First-principles data

## Au4CuSi (P4/mmm, No. 123)
AM05 results
atomic volume: 17 A^3/atom

## CuAl7 (Cmmm)
HISS results
calculated bandgap energy: 0.0 eV

## L12 Mn3Ge (Pm-3m), -2.4% uniaxial strain along [001]
LAK results
total magnetic moment per atom: 2.9 μB/atom
experiment: unstrained Mn3Ge (D0_22, I4/mmm): saturation moment per atom = 0.23 μB (298 K, composition Mn3.4Ge)

## AuPbAs (P3m1), on the lattice of AuSbAs
rMS-RPBEl results
calculated bandgap energy: 0.0 eV

## YZr2N3 (P-3m1, No. 164)
HSE06 results
N(E) within ~0.2 eV of EF: 0.217 states/eV per atom
G_VRH: 165.0 GPa
Young's modulus E in the Hill approximation: 401.8 GPa
elastic modulus C11: 446.5 GPa
elastic modulus C12: 118.9 GPa
elastic modulus C13: 140.1 GPa

## Ba2Zn4AlGaIn2 (Amm2)
HSE06 results
calculated bandgap energy: 0.0 eV

## cesium hexachloroantimonate (CsSbCl6) (R-3, No. 148), +2.4% biaxial strain parallel to (0001)
r²SCAN+D3(BJ)-ATM results
remark: without LO-TO splitting
highest Γ-point phonon frequency: 323 cm-1

## MgAg2SnSe4 (P-42m, No. 111), +1.5% uniaxial strain parallel to [001]
r²SCAN results
average strain perpendicular to the loading direction: -0.625 %